According to r²SCAN, a neutral Mg vacancy in MgCdZn2O4 (Pmm2) (32-atom cell) has an average nearest-neighbor outward relaxation at the defect site of 0.203 Å and a largest host-atom relaxation distance of 0.236 Å.